According to TM, Si2GeC (space group #115) (remark: doubtful: the cell and its end members may not have kept one structure) has an energy of mixing from SiC and SiGe in the F-43m structure of 411.6 meV/atom.
According to HSE, Si4GeC3 (space group #215) (remark: doubtful: it includes the strain energy of another functional's geometry) has an energy of mixing from SiC and SiGe in the F-43m structure of 440.0 meV/atom.